{"formula": "interstitial-type O defect near the boundary of non-crystalline SiO2 on non-crystalline InGaZnO4", "case": "6.2 Å into the amorphous SiO2 from interface 2, bonded to 1 O + 1 Si at charge 0", "xc": "r²SCAN", "remark": "one site in one model; shallow levels aren't counted", "stable charge state across the a-InGaZnO4 band gap [e]": 0.00}